Simulation summary

| Compound | System | Method | Remark | Electron Schottky barrier height with polarization pointing away from the interface [eV] | Electron injection barrier at the electrode to which the polarization points [eV] | p-type Schottky barrier with polarisation pointing away from the interface [eV] | Hole SBH at the interface on the head side of the polarization vector [eV] |
|---|---|---|---|---|---|---|---|
| Pt(111)/Pca2_1-Hf0.5Zr0.5O2(111)/Pt(111) junction in short circuit | 6 cation planes thick, ordered alloy, fcc Pt strained to fit the film, abrupt single-domain model, polarization counted from cubic fluorite, with 1/2 O added and 1/2 H added for each outermost cation at its top interface, polarized toward the top interface | PBEsol on r2SCAN+rVV10 geometries | the same calculation in HSE06 missed its lab check; an electrode reconstructed | 2.20 | 2.45 | 1.81 | 1.57 |
| MFM capacitor at V = 0 (film: Pca21 Hf0.5Zr0.5O2 (001), both electrodes: TaN (111) with Ta termination) | 8 cation planes thick, ordered alloy, rock-salt TaN strained to fit the film, abrupt single-domain model, polarization counted from cubic fluorite, with 1 O added for each outermost cation at its top interface, polarized toward the top interface | LDA on r2SCAN+rVV10 geometries | the same calculation in HSE06 missed its lab check; an electrode reconstructed | 0.79 | 0.61 | 3.22 | 3.40 |